Calculations on a Ga atom (bonded to 5 O; 2.73 Å from the defect) at an O vacancy (charge 0; the missing O was bonded to 1 In and 2 Ga; nearest metals Ga at 1.5 Å, Ga at 1.5 Å, In at 2.3 Å, Ga at 2.7 Å and Ga at 3.5 Å) in In-Ga-Zn oxide (amorphous, 2:3:1 metal atomic ratio) with r²SCAN (remark: such values missed their lab check; a learned potential made the glass) yield a gallium-71 quadrupolar coupling C_Q of -9.9 MHz and an EFG tensor asymmetry of 0.75.
With LAK on r2SCAN geometries, we obtain for a Ga atom (bonded to 5 O at 1.88 to 1.99 Å) in amorphous In-Ga-Zn oxide (In:Ga:Zn = 3:1:1) (defect-free, quenched sample 2) (remark: such values missed their lab check; a learned potential made the glass) a gallium-71 quadrupolar coupling C_Q of 17.5 MHz.
Calculations on a Ga atom (bonded to 5 O at 1.91 to 1.99 Å) in amorphous InGaZnO4 of low density (5.53 g/cm³) (defect-free, quenched sample 2) with HSE06 on r2SCAN geometries (remark: such values missed their lab check; a learned potential made the glass) yield a gallium-71 quadrupolar coupling C_Q of 16.2 MHz.
With r²SCAN, we obtain for a Ga atom (bonded to 4 O; to 5 O without the defect; 2.50 Å from the defect) at interstitial H (charge -1; as H on metal; nearest metals Zn at 1.7 Å, Zn at 2.1 Å, Ga at 2.5 Å, In at 3.2 Å and Zn at 3.4 Å) in In-Ga-Zn oxide (amorphous, 1:3:2 metal atomic ratio) (remark: such values missed their lab check; a learned potential made the glass; usually not the lowest form at this charge) a gallium-71 quadrupolar coupling C_Q of 33.4 MHz and an EFG tensor asymmetry of 0.32.
Calculations on a Ga atom (bonded to 4 O; 3.71 Å from the defect) at interstitial H (charge +1; as a hydroxyl; nearest metals Ga at 2.4 Å, Ga at 2.5 Å, In at 2.7 Å, Ga at 2.8 Å and Ga at 3.0 Å) in amorphous In-Ga mixed oxide with a molar In-to-Ga ratio of 1:5 with HSE06 on r2SCAN geometries (remark: such values missed their lab check; a learned potential made the glass) yield a gallium-71 quadrupolar coupling C_Q of -13.4 MHz.
Calculations on a Ga atom (bonded to 4 O at 1.81 to 1.89 Å) in In-Ga-Zn oxide (amorphous, 2:2:1 metal atomic ratio) (defect-free, quenched sample 4) with r²SCAN (remark: such values missed their lab check; a learned potential made the glass) yield a gallium-71 quadrupolar coupling C_Q of 18.7 MHz and an EFG tensor asymmetry of 0.83.
Calculations on a Ga atom (bonded to 4 O; 3.26 Å from the defect) at interstitial H (charge -1; as a hydroxyl; nearest metals Zn at 2.3 Å, Zn at 2.4 Å, Ga at 2.6 Å, Ga at 2.6 Å and Ga at 2.9 Å) in amorphous Ga-Zn oxide (Ga:Zn = 1:2) with HSE06 on r2SCAN geometries (remark: such values missed their lab check; a learned potential made the glass; metals trap two of the electrons, and in HSE06 such forms are almost never as stable as charge +1) yield a gallium-71 quadrupolar coupling C_Q of 8.8 MHz.
Calculations on a Ga atom (bonded to 4 O; 3.33 Å from the defect) at an O vacancy (charge 0; the missing O was bonded to 3 Ga; nearest metals Ga at 1.4 Å, Ga at 1.6 Å, Ga at 2.3 Å, Zn at 3.2 Å and Ga at 3.3 Å) in amorphous Ga-Zn oxide (Ga:Zn = 2:1) with LAK on r2SCAN geometries (remark: such values missed their lab check; a learned potential made the glass) yield a gallium-71 quadrupolar coupling C_Q of -14.9 MHz.
Calculations on a Ga atom (bonded to 4 O; 3.38 Å from the defect) at an O vacancy holding one H (charge +1; as H on metal; the missing O was bonded to 1 In and 2 Ga; nearest metals Zn at 2.0 Å, In at 2.3 Å, Ga at 2.7 Å, Ga at 3.1 Å and Ga at 3.4 Å) in In-Ga-Zn oxide (amorphous, 1:4:1 metal atomic ratio) with LAK on r2SCAN geometries (remark: such values missed their lab check; a learned potential made the glass; includes a lasting rearrangement of the glass) yield a gallium-71 quadrupolar coupling C_Q of -10.2 MHz.
Calculations on a Ga atom (bonded to 4 O; 2.31 Å from the defect) at interstitial H (charge +1; as a hydroxyl; nearest metals Ga at 2.3 Å, Ga at 2.5 Å, In at 2.7 Å, In at 3.1 Å and In at 3.3 Å) in amorphous In-Ga mixed oxide with a molar In-to-Ga ratio of 2:1 with LAK on r2SCAN geometries (remark: such values missed their lab check; a learned potential made the glass; includes a lasting rearrangement of the glass) yield a gallium-71 quadrupolar coupling C_Q of -19.5 MHz.
With LAK on r2SCAN geometries, we obtain for a Ga atom (bonded to 4 O; to 5 O without the defect; 2.32 Å from the defect) at an O vacancy (charge +2; the missing O was bonded to 2 In and 1 Ga; nearest metals In at 2.2 Å, Ga at 2.3 Å, In at 2.6 Å, In at 3.0 Å and Ga at 3.4 Å) in In-Ga-Zn oxide (amorphous, 3:2:1 metal atomic ratio) (remark: such values missed their lab check; a learned potential made the glass) a gallium-71 quadrupolar coupling C_Q of -12.2 MHz.
Calculations on a Ga atom (bonded to 5 O; 3.52 Å from the defect) at an O vacancy holding one H (charge -1; as H on metal; the missing O was bonded to 1 In, 1 Ga and 1 Zn; nearest metals Ga at 1.9 Å, Zn at 1.9 Å, In at 2.2 Å, In at 3.5 Å and Ga at 3.5 Å) in In-Ga-Zn oxide (amorphous, 2:1:2 metal atomic ratio) with LAK on r2SCAN geometries (remark: such values missed their lab check; a learned potential made the glass; it may ionize in a larger cell; metals trap two of the electrons, and in HSE06 such forms are almost never as stable as charge +1) yield a gallium-71 quadrupolar coupling C_Q of 11.6 MHz.
With HSE06 on r2SCAN geometries, we obtain for a Ga atom (bonded to 4 O; 3.49 Å from the defect) at an O vacancy holding one H (charge +1; as H on metal; the missing O was bonded to 3 Ga; nearest metals Ga at 1.7 Å, Ga at 1.8 Å, Ga at 2.2 Å, Ga at 3.5 Å and Ga at 3.5 Å) in amorphous Ga-Zn mixed oxide with a molar Ga-to-Zn ratio of 5:1 (remark: such values missed their lab check; a learned potential made the glass) a gallium-71 quadrupolar coupling C_Q of -15.8 MHz.
Calculations on a Ga atom (bonded to 4 O at 1.80 to 1.87 Å) in amorphous In-Ga-Zn oxide (In:Ga:Zn = 1:1:2) (defect-free, quenched sample 2) with r²SCAN (remark: such values missed their lab check; a learned potential made the glass; the sign means little, as η is near 1) yield a gallium-71 quadrupolar coupling C_Q of 12.7 MHz and an EFG tensor asymmetry of 0.95.
With r²SCAN, we obtain for a Ga atom (bonded to 5 O at 1.87 to 2.06 Å) in a-Ga₂O₃ (defect-free, quenched sample 3) (remark: such values missed their lab check; a learned potential made the glass) a gallium-71 quadrupolar coupling C_Q of 10.7 MHz and an EFG tensor asymmetry of 0.84.
With LAK on r2SCAN geometries, we obtain for a Ga atom (bonded to 4 O at 1.79 to 1.94 Å) in In-Ga-Zn oxide (amorphous, 4:2:3 metal atomic ratio) (defect-free, quenched sample 5) (remark: such values missed their lab check; a learned potential made the glass) a gallium-71 quadrupolar coupling C_Q of -23.6 MHz.
Calculations on a Ga atom (bonded to 4 O; 3.49 Å from the defect) at an O vacancy holding two H (charge +2; as one H on metal and a hydroxyl; the missing O was bonded to 2 Ga and 1 Zn; nearest metals Ga at 1.8 Å, Ga at 1.9 Å, Zn at 2.1 Å, Ga at 2.5 Å and Ga at 3.7 Å) in In-Ga-Zn oxide (amorphous, 2:1:1 metal atomic ratio) with HSE06 on r2SCAN geometries (remark: such values missed their lab check; a learned potential made the glass) yield a gallium-71 quadrupolar coupling C_Q of -16.0 MHz.
Calculations on a Ga atom (bonded to 5 O at 1.87 to 2.06 Å) in In-Ga-Zn oxide (amorphous, 4:1:1 metal atomic ratio) (defect-free, quenched sample 1) with r²SCAN (remark: such values missed their lab check; a learned potential made the glass) yield a gallium-71 quadrupolar coupling C_Q of 11.6 MHz and an EFG tensor asymmetry of 0.85.
With r2SCAN with semicore states, we obtain for a Ga atom (bonded to 4 O at 1.83 to 1.88 Å) (the higher in coupling of 2 such) in In-Ga-Zn oxide (amorphous, 1:2:1 metal atomic ratio) (defect-free, quenched sample 2) (remark: such values missed their lab check; a learned potential made the glass) a gallium-71 quadrupolar coupling C_Q of 12.6 MHz.
Calculations on a Ga atom (bonded to 4 O; 3.42 Å from the defect) at interstitial H (charge -1; as H on metal; nearest metals Zn at 1.7 Å, Zn at 1.8 Å, Zn at 2.7 Å, Zn at 3.1 Å and Zn at 3.2 Å) in In-Ga-Zn oxide (amorphous, 5:1:6 metal atomic ratio) with HSE06 on r2SCAN geometries (remark: such values missed their lab check; a learned potential made the glass; usually not the lowest form at this charge) yield a gallium-71 quadrupolar coupling C_Q of -10.7 MHz.
Calculations on a Ga atom (bonded to 5 O at 1.82 to 2.15 Å) in amorphous In-Ga mixed oxide with a molar In-to-Ga ratio of 1:1 (defect-free, quenched sample 1) with HSE06 on r2SCAN geometries (remark: such values missed their lab check; a learned potential made the glass) yield a gallium-71 quadrupolar coupling C_Q of -20.3 MHz.
With HSE06 on r2SCAN geometries, we obtain for a Ga atom (bonded to 5 O; 3.71 Å from the defect) at an O vacancy (charge 0; the missing O was bonded to 2 In and 1 Ga; nearest metals Ga at 1.6 Å, In at 1.9 Å, In at 2.4 Å, Ga at 3.0 Å and Ga at 3.4 Å) in amorphous In-Ga mixed oxide with a molar In-to-Ga ratio of 1:2 (remark: such values missed their lab check; a learned potential made the glass) a gallium-71 quadrupolar coupling C_Q of 27.3 MHz.
With HSE06 on r2SCAN geometries, we obtain for a Ga atom (with a share of the trapped electrons; neighbours O at 1.98, 2.04, 2.06 and 2.09 Å; nearest metal Zn at 2.57 Å; 1.59 Å from the defect) at an O vacancy (charge 0; the missing O was bonded to 1 In, 1 Ga and 2 Zn; nearest metals Ga at 1.6 Å, Zn at 1.7 Å, In at 2.4 Å, Zn at 2.6 Å and Zn at 3.3 Å) in In-Ga-Zn oxide (amorphous, 1:1:4 metal atomic ratio) (remark: such values missed their lab check; a learned potential made the glass) a gallium-71 quadrupolar coupling C_Q of 23.4 MHz and an EFG tensor asymmetry of 0.37.
Calculations on a Ga atom (bonded to 4 O; 3.18 Å from the defect) at an O vacancy holding two H (charge +2; as one H on metal and a hydroxyl; the missing O was bonded to 4 Zn; nearest metals Zn at 2.1 Å, Zn at 2.2 Å, Zn at 2.3 Å, Zn at 2.8 Å and Zn at 3.7 Å) in amorphous Ga-Zn mixed oxide with a molar Ga-to-Zn ratio of 1:5 with r²SCAN (remark: such values missed their lab check; a learned potential made the glass) yield a gallium-71 quadrupolar coupling C_Q of 8.8 MHz and an EFG tensor asymmetry of 0.67.
Calculations on a Ga atom (bonded to 4 O at 1.84 to 1.88 Å) (the lower in coupling of 2 such) in amorphous In-Ga-Zn oxide (In:Ga:Zn = 3:1:2) (defect-free, quenched sample 4) with r2SCAN with semicore states (remark: such values missed their lab check; a learned potential made the glass) yield a gallium-71 quadrupolar coupling C_Q of -15.6 MHz.